Calculated properties

* Q³ α-cristobalite SiO2(101) surface (4.9 SiOH nm⁻²), band of the antisymmetric In-C stretch of CH3 bonded to In (one mode per cell) at the reacting site after the step O-H* + InMe3 → O-InMe2* + CH4, A_cell = 1.6 nm²: r²SCAN+rVV10 (remark: the product may have lower forms) mean length of the stretching bonds 2.139 Å, Cartesian force constant between the bond's two atoms (along the bond) 10.4 eV/Å²
* Si(100)-(2×1) with coadsorbed NH2 and H (one pair per dimer, all NH2 along one edge of the dimer row), band of the symmetric Si-C stretch of CH3 bonded to Si (mixed with the bend of NH bonded to two Si; one mode per cell) at the reacting site after the step N-H* + SiMe3(NMe2) → N-SiMe3* + HNMe2, A_cell = 1.2 nm²: DFT-PBEsol (remark: the product may have lower forms) mean length of the stretching bonds 1.876 Å
* hydroxylated MgO(111), with 13.1 bridging OH per nm², band of the Mo-O stretch of O bonded to three Mg and Mo (mixed with the skeletal bend at Mg bonded to six O; one mode per cell) at the reacting site after the step O-H* + MoO2Cl2 → O-MoO2Cl* + HCl, A_cell = 0.9 nm²: DFT-PBEsol (remark: the product may have lower forms) mean length of the stretching bonds 1.847 Å
* Ge(100)-(2×1), with one H on each dimer atom, band of the C-H stretch of CH3 bonded to N (the higher in wavenumber of 2 such; 2 modes per cell) at the reacting site after the step Ge-H* + SiMe3(NMe2) → Ge-NMe2* + SiHMe3, 1.3 nm² cell: r²SCAN+rVV10 (remark: the product may have lower forms) mean length of the stretching bonds 1.097 Å, Cartesian force constant between the bond's two atoms (along the bond) 28.5 eV/Å²
* (NH2 + H)/AlN(10-10) at full coverage (one NH2 atop each surface Al, one H atop each surface N), band of the antisymmetric N-H stretch of weakly hydrogen-bonded NH2 bonded to Al (3 modes per cell) at the reacting site after the step N-H* + HfCl4 → N-HfCl3* + HCl, A_cell = 0.9 nm²: rev-vdW-DF2 (remark: the product may have lower forms) mean length of the stretching bonds 1.023 Å
* clean Si0.5Ge0.5(001)-2×1, band of the Si-Si stretch of SiH bonded to two Cl and Si (mixed with the motion of the slab's own bonds; symmetric Si-Cl stretch of Cl bonded to Si; one mode per cell) at the reacting site after the step SiH2Cl2(g) → SiHCl2* + H* (at the two atoms of one dimer (bare Si and bare Si)), 2.5 nm² cell: DFT-PBEsol (remark: the product may have lower forms) mean length of the stretching bonds 2.326 Å
* α-Al2O3(0001) (hydroxylated, terminal OH: 5.1 nm⁻², bridging OH: 5.1 nm⁻²), band of the Al-O stretch of OH bonded to Al (mixed with the motion of the slab's own bonds; 7 modes per cell), A_cell = 1.4 nm²: DFT-PBEsol mean length of the stretching bonds 1.711 Å
* β-Si3N4(0001) covered with NH2 (6.0 nm⁻²) and NH (6.0 nm⁻²), band of the antisymmetric N-H stretch of weakly hydrogen-bonded NH2 bonded to Si (4 modes per cell) at the reacting site after the step N-H* + MoF6 → N-MoF5* + HF, A_cell = 1.5 nm²: DFT-PBEsol (remark: the product may have lower forms) mean length of the stretching bonds 1.021 Å
* amorphous InGaZnO4 surface model (OH coverage = 6.9 nm⁻²), band of the Ga-O stretch of OH bonded to Ga (mixed with the bend of OH bonded to two Zn; the lower in wavenumber of 2 such; one mode per cell), A_cell = 1.2 nm²: DFT-PBEsol (remark: one small patch, and a learned potential made the glass) mean length of the stretching bonds 1.829 Å
* (111)-oriented bixbyite In2O3 with a hydroxylated surface (bridging OH: 3.4 nm⁻²), band of the symmetric Hf-Cl stretch of Cl bonded to Hf (one mode per cell) at the reacting site after the step O-H* + HfCl4 → O-HfCl3* + HCl, A_cell = 1.8 nm²: r²SCAN+rVV10 (remark: the product may have lower forms) mean length of the stretching bonds 2.401 Å, Cartesian force constant between the bond's two atoms (along the bond) 10.0 eV/Å²
* clean Si0.75Ge0.25(001)-2×1, band of the Si-Si stretch of SiH2 bonded to two Si (mixed with the motion of the slab's own bonds; Si-Si stretch of SiH2 bonded to Si; one mode per cell) at the reacting site after the step Si2H6(g) → Si2H5* + H* (at the two atoms of one dimer (bare Si and bare Si)), 2.4 nm² cell: r²SCAN+rVV10 (remark: the product may have lower forms) mean length of the stretching bonds 2.342 Å, Cartesian force constant between the bond's two atoms (along the bond) 8.6 eV/Å², share of the named motion in the band 55 %
* pristine Cu(111) slab, band of the antisymmetric C-H stretch of CH2 bonded to C and S (mixed with the antisymmetric C-H stretch of CH3 bonded to C; one mode per cell) at the reacting site after the step EtSH → SEt* + H* (EtSH dissociates at a bond to H), A_cell = 0.9 nm²: DFT-PBEsol (remark: the product may have lower forms) mean length of the stretching bonds 1.104 Å
* (3 OH + H2O)/GaN(0001) with one adsorbate atop every surface Ga, band of the O-H stretch of hydrogen-bonded OH2 bonded to Ga (the highest in wavenumber of 5 such; one mode per cell), A_cell = 1.0 nm²: rev-vdW-DF2 (remark: the slab has an unscreened polarization field) mean length of the stretching bonds 1.005 Å
* Ru(0001), with a quarter layer of O in hcp hollows (2×2), band of the symmetric Ru-O stretch of O bonded to three Ru (mixed with the motion of the slab's own bonds; 4 modes per cell), A_cell = 1.0 nm²: rev-vdW-DF2 mean length of the stretching bonds 2.010 Å
* hydroxyl-terminated monoclinic HfO2(-111) with 2.3 terminal and 2.3 bridged OH per nm², band of the O-H stretch of OH bonded to Hf (one mode per cell) at the reacting site before the step O-H* + SiMe3(NMe2) → O-SiMe3* + HNMe2, A_cell = 1.3 nm²: DFT-PBEsol mean length of the stretching bonds 0.972 Å
* mixed adlayer of H2S, SH and H on sphalerite-structure ZnS(110), formed by adsorbing one molecule per top-layer Zn and dissociating a third of the molecules, band of the S-H stretch of SH bonded to Zn (mixed with the S-H stretch of SH2 bonded to Zn; the higher in wavenumber of 2 such; one mode per cell), A_cell = 1.2 nm²: r²SCAN+rVV10 mean length of the stretching bonds 1.345 Å, Cartesian force constant between the bond's two atoms (along the bond) 24.9 eV/Å², share of the named motion in the band 74 %